DFT results

MACE-MPA-0 (machine-learned potential) predicts that orthorhombic Ag10 Au2 Ga1 In3 in Pmmm, #47 has an energy of formation of -0.06 eV per atom.
DFT-HSE06 gives monoclinic La4 P2 S1 Sb1 in P2/m, #10 (remark: without LO-TO splitting) a top optical phonon of 261 cm⁻¹.
PBEsol+D3(BJ) predicts that monoclinic Al1 Cu2 In1 O4 in P2/m, #10 has a volume of 11.5 Å³ per atom.
DFT-PBEsol gives HfFe2B2 in I4/mmm (-0.75% biaxial strain in the (001) plane) a volume of 10.0 Å³ per atom.
In the lab, Mo (Im-3m) shows a bulk modulus of 271 GPa. EAM (force field) predicts that fcc molybdenum (remark: doubtful: the cell is unstable against strain in DFT) has a bulk modulus of 134 GPa.
PET-OMat-S (machine-learned potential) predicts that Ruddlesden–Popper Sr3V2O7 in I4/mmm has a volume of 13.1 Å³ per atom.
DFT-r2SCAN gives tetragonal Au1 Hf2 Ni2 in P4/mbm, #127 ((100)-plane biaxial strain: -3%) a density of states within about 0.2 eV of the Fermi level of 0.472 states/eV per atom and a mean in-plane stress, positive in tension of -9.619 GPa.
rev-vdW-DF2 gives trigonal Mo1 S1 Se3 V1 in P3m1, #156 a density of states within about 0.2 eV of the Fermi level of 0.582 states/eV per atom.
DFT-PBEsol gives rhombohedral C1 Si5 in R32, #155 ((0001)-plane biaxial strain: +1%) an energy relative to the unstrained cell of 2.777 meV/atom and a mean in-plane stress, positive in tension of 2.762 GPa.
PET-MAD-S 1.6 (machine-learned potential) gives monoclinic F5 Lu1 Sr1 in C2/c, #15 (remark: without LO-TO splitting) a top optical phonon of 465 cm⁻¹.
DFT-HSE06 predicts that TaTi2SiC4 in P3m1 (-3% biaxial strain in the (10-10) plane) has a density of states within about 0.2 eV of the Fermi level of 0.186 states/eV per atom, an energy relative to the unstrained cell of 24.27 meV/atom and a mean in-plane stress, positive in tension of -10.44 GPa.
optPBE-vdW predicts that tetragonal F1 O3 Sr2 Y1 in P4/nmm, #129 has a calculated smallest direct gap of 3.137 eV.